Calculated properties

[rev-vdW-DF2] hydroxylated m-HfO2(-111) with 2.3 terminal and 2.3 bridging OH groups per nm², band of the Hf-O stretch of OH bonded to Hf (mixed with the torsion of OH bonded to Hf; one mode per cell) at the reacting site before the step O-H* + SiMe3(NMe2) → O-SiMe3* + HNMe2, A_cell = 1.3 nm²: average length of the bonds undergoing the stretching vibration = 2.050 angstrom
[rev-vdW-DF2] reaction Zn(C2H5)* + H* → Zn* + C2H6* on Ru(0001) precovered with 11.8 O per nm², lateral cell area: 1.02 nm² (remark: this method missed its lab check on clean surfaces' barriers; the barrier may be too low, as DFT didn't follow the whole path; DFT didn't follow the whole path): E_a relative to separately adsorbed reactants = 1.43 eV, activation barrier for the back reaction starting from separately adsorbed products = 1.26 eV
[r2SCAN+rVV10] hydrogenated amorphous carbon (a-C:H) with 36% H (modelled as C96H54), one Xe atom, at one cell's lowest site, centred 2.33 Å from the nearest atom of the undisturbed glass, closest contact Xe to H 2.45 Å, at rest (remark: the glass is a bond-switching model): ω_harm of the guest (highest mode, fixed host) = 130 cm-1, 2nd highest harmonic eigenfrequency of the guest with the glass immobilised = 100 cm-1, 3rd highest harmonic frequency from the guest-only partial Hessian = 80 cm-1
[HSE06 on r2SCAN geometries] amorphous InGaZnO4, H atom (of a hydroxyl; nearest O at 0.967 and 2.44 Å; its O has Zn at 1.98 Å (which has 5 O), Zn at 2.14 Å (5 O), In at 2.36 Å (6 O)) at interstitial H (charge -1; as a hydroxyl; nearest metals Zn at 2.5 Å, Zn at 2.5 Å, Ga at 2.7 Å, In at 2.9 Å and Ga at 3.0 Å) (remark: such values missed their lab check, which had only other elements; a learned potential made the glass; it may ionize in a larger cell; metals trap two of the electrons, and in HSE06 such forms are almost never as stable as charge +1): nuclear quadrupole coupling constant C_Q of ²H = 0.302 MHz, quadrupolar asymmetry = 0.03
[RPBE//r2SCAN+rVV10] bare Si(100) with asymmetric dimers in a p(2×2) arrangement, reaction SiMe3Cl → SiMe3* + Cl* (dissociative adsorption), lateral cell area of 1.18 nm² (remark: not checked against measurements): precursor-state adsorption energy before reaction (negative = bound) = 0.03 eV, ΔE_rxn from the separated reactants to the product = -1.24 eV, reaction energy at the most stable site found, from separated reactants to product = -1.34 eV
[r2SCAN+rVV10//rev-vdW-DF2] the reaction Al(CH3)2* + CuCl* → Al(CH3)2Cl* + Cu* on Cu(111) (remark: the same calculation in rev-vdW-DF2 missed its lab check; the path may rise further; a lower minimum lies just before the saddle; only an estimate, as no saddle converged; the top lies below the separated reactants or products): E_a relative to separately adsorbed reactants = -0.03 eV
[r2SCAN+rVV10//rev-vdW-DF2] the reaction CH3CNCH3* → CH3NCCH2* + H* on Sc/Si-terminated ScSi(010) (axes c < a < b) (remark: the same calculation in rev-vdW-DF2 missed its lab check; the program warned about an electronic state): reaction barrier measured from the adsorbed reactant = 0.80 eV
[rev-vdW-DF2] bilayer α-In2Se3 (tetrahedral sides facing each other) sliding from AcBbA BcCaB to AcBbA CaAbC stacking, biaxial strain of -4%, stacking sequence read from the bottom up, capital letters denote anions (remark: not checked against measurements; a layer's own planes slip at some shifts, so it may keep its form only by symmetry; sensitive to the choice of valence shells): shear-type domain boundary energy (Frenkel-Kontorova) = 0.585 eV/nm, tensile domain wall energy (Frenkel-Kontorova model) = 1.119 eV/nm, Frenkel–Kontorova width of a tensile-type domain wall = 7.42 nm
[transition-state theory on rev-vdW-DF2//r2SCAN+rVV10] hydroxylated rutile-SnO2(110) carrying 4.7 terminal OH nm⁻² and 4.7 bridging OH nm⁻², reaction OH* + CF3COOH → O2CCF3* + H2O (surface group's replacement), lateral cell area of 1.29 nm² (remark: not checked against measurements; sensitive to the slab's thickness): log10 of the rate constant in s⁻¹ from the adsorbed state at 300 °C = 4.0, log10 of the rate constant in s⁻¹ from the adsorbed state at 400 °C = 5.2
[r2SCAN ΔSCF on r2SCAN+rVV10 geometries] clean (110) surface of RuAl, surface Ru atom (bonded to 6 Al and 4 Ru, and to I of the adsorbate; 0.1 Å above the adsorbate-free surface's top heavy atom; one of 4 alike) beside intact adsorbed SiI4, coverage 1.00 × 10¹⁴ cm⁻² (remark: its lab check passed, but had no case like this; at best metastable, as a reacted form is lower): binding energy offset of the ruthenium 3d5/2 photoemission peak from the substrate's own peak = -0.03 eV, ΔBE_initial(Ru 3d5/2) vs. substrate peak = 0.10 eV, core-hole screening contribution to the Ru 3d5/2 BE shift relative to the substrate signal = -0.13 eV
[r2SCAN ΔSCF on HSE06 geometries] amorphous HfO2 on an amorphous SiO2 substrate, O atom (bonded to 3 Hf at 2.04 to 2.16 Å; 1.8 Å from the defect's centre; 3.4 Å into the amorphous HfO2 from the interface) at an O vacancy (charge +2; 2.7 Å into the amorphous HfO2 from the interface) in a stack (remark: atoms' shifts narrowly missed their lab check; one small model of the interface; includes a wider rearrangement of the stack): O 1s XPS peak shift toward higher binding energy from the average position inside the amorphous HfO2 before the defect is introduced = 0.86 eV
[transition-state theory on HSE06-D3(BJ)//r2SCAN+rVV10] amorphous SiO2 film surface with an areal OH density of 4.1/nm², Mo(CO)6 adsorbed on a full inhibitor layer of butyltrihydroxysilane (bound by Si(nBu)(OH)3 + H* → SiC4H11O2* + H2O; 2.8 per nm²), less one molecule per cell,, in-plane cell area 1.45 nm², pressure of the gas 10 Pa (remark: not checked against measurements; one patch of a glass that a learned potential made; the slab has a lower form; with estimated vibrations): log₁₀ of the equilibrium fractional surface coverage of the undissociated molecule at 250 °C, reactions excluded = -5.2
[r2SCAN+SOC + Boltzmann transport with a constant mean free path] Hf5GaSn3 [P63/mcm, #193], r2SCAN-optimized geometry (remark: the same calculation in r2SCAN missed its lab check; so anisotropic that a polycrystal's value can lie far from the mean): ordinary R_H at 295 K (H ∥ a, low-field limit, negative if electron-like) = 0.818 ×10⁻¹⁰ m³/C, initial slope dρ_H/dB of the ordinary Hall resistivity at 295 K for B ∥ c (negative if electron-like) = -2.34 ×10⁻¹⁰ m³/C, 295 K ordinary Hall coeff. (low field, avg. over directions, − for electrons, + for holes) = -0.235 ×10⁻¹⁰ m³/C
[binary-encounter-Bethe (BEB) theory on Hartree-Fock orbitals with an ωB97M-V threshold] gaseous MoH(CO), name: carbonylhydridomolybdenum (remark: not checked against measurements; Hartree-Fock's electronic state may differ from DFT's): total electron impact ionisation cross-section at 50 eV = 8.26 Å², total electron impact ionisation cross-section at 70 eV = 8.59 Å², total electron impact ionisation cross-section at 100 eV = 8.34 Å², total electron impact ionisation cross-section at 200 eV = 6.69 Å², total electron impact ionisation cross-section at 500 eV = 3.99 Å², total electron impact ionisation cross-section at 1000 eV = 2.44 Å²
[PBEsol on r2SCAN geometries] Ir [Fm-3m], twin lamella three spacings thick on (111), both faces together (remark: not checked against measurements): fault energy per unit area = 350 mJ/m²
[PBE0-D3(BJ)//ωB97X-D3(BJ)] gas-phase dissociative electron attachment e⁻ + BCl2(SMe) → BCl2 + SMe⁻ (remark: not checked against measurements): reaction threshold energy from thermochemistry at 0 K = 2.66 eV
[harmonic transition-state theory on r2SCAN+rVV10//rev-vdW-DF2] Ti(NH)F4* → TiF4* + NH* on N/Ti-terminated TiN(100) (remark: the same calculation in rev-vdW-DF2 missed its lab check on barriers; the barrier may be too low, as DFT didn't follow the whole path): lg(k_fwd/s⁻¹) at 200 °C = -12.3, lg(k_fwd/s⁻¹) at 300 °C = -7.9, lg(k_fwd/s⁻¹) at 400 °C = -4.8, log10 k_b (s⁻¹ per site, unit coverages) at 300 °C = 0.0
[optB88-vdW//rev-vdW-DF2] AlCl overlayer on Mo(110), lateral cell area: 1.12 nm² (remark: not checked against measurements; at best metastable in rev-vdW-DF2; lies above a mixture of thinner and denser layers in rev-vdW-DF2): average adsorption energy per adsorbate at a coverage of 5.3 nm⁻² (negative if bound) = -2.86 eV
[LAK ΔSCF on r2SCAN geometries] amorphous In-Ga-Zn-O (In:Ga:Zn = 5:1:3), In atom (with a share of the trapped electrons; neighbours O at 2.26, 2.32, 2.47 and 2.51 Å; nearest metal Ga at 3.12 Å; 3.08 Å from the defect) at interstitial H (charge -1; as a hydroxyl; nearest metals Zn at 2.4 Å, In at 2.5 Å, In at 2.6 Å, In at 2.9 Å and In at 3.1 Å) (remark: not checked against measurements; a learned potential made the glass; it may ionize in a larger cell; metals trap two of the electrons, and in HSE06 such forms are almost never as stable as charge +1; includes a lasting rearrangement of the glass; without the cell's charged background, about 0.2 eV higher per unit of positive charge): In 3d XPS binding energy shift vs. the mean over In atoms in the defect-free film = -0.41 eV
[DD-r2SCAN] beta-Si3N4, N self-interstitial (N_i), global-minimum configuration found for each charge state (remark: not checked against measurements): minimum principal component of the elastic dipole tensor, charge state -1, Fermi level at the valence band maximum (positive for expansion) = 0.3 eV, intermediate principal value of the force dipole tensor (elastic dipole, positive for dilation of the crystal) in the -1 charge state, E_F at the valence band top = 13.4 eV, largest principal value of the elastic dipole tensor in charge state -1 with the Fermi level at the VBM (positive for lattice expansion) = 23.4 eV
[PBE0-D3(BJ)//ωB97X-D3(BJ)] electron-induced heterolytic cleavage GeClI3 → GeClI2⁺ + I⁻ in the gas phase (remark: not checked against measurements): reaction threshold energy from thermochemistry at 0 K = 7.26 eV
[r2SCAN + one-dimensional multiphonon theory with HSE06 coupling] 4H-SiC, C-site Be (BeC), k-type C site, M = 2 μB (q = +2), M = 3 μB (q = +1), metastable structure at q = +2 (remark: it has rearranged away from the named sites; one charge is never the lowest (negative U); one vibration describes it poorly; the carrier moves to other atoms on the way, and a lower barrier may exist; the carrier changes its orbital on the way; other routes probably dominate; such values missed their lab check badly, and real capture can be far faster): σ_n(T = 300 K) for direct multiphonon capture of an electron at a defect of charge +2 = 4.7e-21 cm²
[r2SCAN+rVV10] m-ZrO2 (011) slab in vacuum (P21/c, 8 cation layers), surface loading of 3 HCl for every 38 Å² of each face (remark: not checked against measurements): surface energy per unit area (mean of both faces, relative to the crystal and free HCl at 0 K) = -0.33 J/m^2, formation energy relative to monoclinic P21/c bulk and gas-phase HCl at 0 K = -96.6 meV per cation, energy of adsorption on the initially bare film, per HCl (negative when energetically favoured) = -1.679 eV
[harmonic transition-state theory on RPBE//rev-vdW-DF2] dissociation of adsorbed AlH2(N(CH3)2) into adsorbed AlH2 and adsorbed N(CH3)2 on Al/Sc-terminated Al3Sc(111): lg(k_fwd/s⁻¹) at 200 °C = 4.6, lg(k_fwd/s⁻¹) at 300 °C = 6.1, lg(k_fwd/s⁻¹) at 400 °C = 7.2, log10 k_b (s⁻¹ per site, unit coverages) at 300 °C = 7.9, log10 of the reaction probability per gas-surface collision at 300 °C = -2.8
[r2SCAN+rVV10//rev-vdW-DF2] TiSi2 [Fddd], (100) surface, axes: 4.8 × 8.3 × 8.5 Å (remark: not checked against measurements): WF = 3.97 eV; vs experiment: TiSi2 (Fddd): work function 3.95 eV
[DD-RSH-CAM] Si2ON2 [Cmc21], Bi on Si's site: distance between Bi and its nearest neighbor O in the +1 charge state = 1.94 angstrom, magnitude of the Bi displacement from its lattice site for defect charge +1 = 0.15 angstrom, distance between Bi and its nearest neighbor N in the 0 charge state = 2.07 angstrom, magnitude of the Bi displacement from its lattice site for defect charge 0 = 0.40 angstrom, distance between Bi and its nearest neighbor N in the -1 charge state = 2.12 angstrom, magnitude of the Bi displacement from its lattice site for defect charge -1 = 0.64 angstrom
[rev-vdW-DF2] adsorbed CHCHCHCHCHC on Rh(111) (remark: this method missed its lab check): formation energy ΔE_f with respect to gaseous CH4 and H2 = 5.13 eV
[r2SCAN+rVV10] native oxide of molybdenum, modeled as amorphous MoO3 with 4.1 OH per nm², reaction hexyne → C6H9* + H* (by C-H scission; hexyne = 3-hexyne), slab cell with a surface area of 1.46 nm² (remark: one patch of a glass that a learned potential made; other bonds change too): length of the H-O bond created by the reaction, measured in the product = 1.01 angstrom, length of the C-O bond created by the reaction, measured in the product = 1.47 angstrom
[r2SCAN+rVV10//rev-vdW-DF2] CH3C(CH3)OH adsorbed on Ni(111) (remark: the same calculation in rev-vdW-DF2 missed its lab check): reaction energy to form it from the gases CH4, H2O and H2 = 2.22 eV
[DFT-r2SCAN] w-ZnO containing uncompensated V_O at 4.17% of the O sites, monodomain state, Zn48O46 cell at its equilibrium lattice parameters (remark: not checked against measurements): elastic stiffness constant C11 = 201 GPa, elastic stiffness constant C12 = 118 GPa, elastic stiffness constant C13 = 100 GPa, elastic stiffness constant C33 = 202 GPa, elastic stiffness constant C44 = 39 GPa
[rev-vdW-DF2] the reaction Cu(acac)2* → Cu(CH3C(O)CHC(CH2)O)(acac)* + H* on Al-terminated θ-CuAl2(001) precovered with 3.8 CH3 per nm², 1.83 nm² cell, acac: acetylacetonate (remark: this method missed its lab check on clean surfaces' barriers; the surface itself rearranges; the search may have missed a lower arrangement of the layer): energy of the activated complex relative to the reactant in the gas phase = -3.54 eV
[PBEsol on rescaled r2SCAN geometries (VASP)] Ge [P63/mmc, #194], Ti substituting for Ge at the I3-type (T2) stacking fault on the (0001) plane, charge state 0 (remark: not checked against measurements): ΔE_seg (site adjacent to the fault plane, nearest position, negative = segregation favored) = 0.097 eV, ΔE_seg (most favorable site near the fault, negative = segregation favored) = 0.076 eV